DFT results

At the r2SCAN level, a Ga atom (bonded to 4 O; 3.85 Å from the defect) at an O vacancy (charge +2; the missing O was bonded to 2 Ga and 1 Zn; nearest metals Zn at 2.3 Å, Ga at 2.5 Å, Ga at 2.7 Å, In at 3.3 Å and Ga at 3.8 Å) in low-density non-crystalline InGaZnO₄ (mass density 5.24 g/cm³) (remark: such values missed their lab check; a learned potential made the glass; includes a lasting rearrangement of the glass; the sign means little, as η is near 1) shows a ⁷¹Ga NMR quadrupolar coupling parameter C_Q of -12.7 MHz and an electric-field-gradient (EFG) asymmetry η of 0.99.
At the r2SCAN level, a Ga atom (bonded to 4 O; 3.68 Å from the defect) at interstitial H (charge -1; as a hydroxyl; nearest metals Zn at 2.3 Å, Zn at 2.4 Å, In at 2.5 Å, Zn at 2.8 Å and Zn at 3.1 Å) in amorphous In-Ga-Zn-O (In:Ga:Zn = 1:1:2) (remark: such values missed their lab check; a learned potential made the glass; metals trap two of the electrons, and in HSE06 such forms are almost never as stable as charge +1) shows a ⁷¹Ga NMR quadrupolar coupling parameter C_Q of 18.4 MHz and an electric-field-gradient (EFG) asymmetry η of 0.84.
According to r2SCAN with semicore states, a Ga atom (bonded to 4 O at 1.80 to 1.88 Å) (the higher in coupling of 2 such) in non-crystalline In-Ga oxide of metal composition In:Ga = 1:5 (pristine structure from quench run 1) (remark: such values missed their lab check; a learned potential made the glass) has a ⁷¹Ga NMR quadrupolar coupling parameter C_Q of -17.5 MHz.
According to r2SCAN, a Ga atom (bonded to 5 O; 3.18 Å from the defect) at interstitial H (charge +1; as a hydroxyl; nearest metals Ga at 2.4 Å, In at 2.6 Å, In at 2.9 Å, In at 2.9 Å and In at 3.1 Å) in amorphous In-Ga-Zn-O (In:Ga:Zn = 3:2:1) (remark: such values missed their lab check; a learned potential made the glass; includes a lasting rearrangement of the glass) has a ⁷¹Ga NMR quadrupolar coupling parameter C_Q of 3.2 MHz and an electric-field-gradient (EFG) asymmetry η of 0.63.